Formula & Symmetry & Functional & Electronic density of states near the Fermi level (within about 0.2 eV) [states/eV per atom] \\
\hline
Cr2FeRuN & P4/mmm & DFT (r2SCAN) & 1.128 \\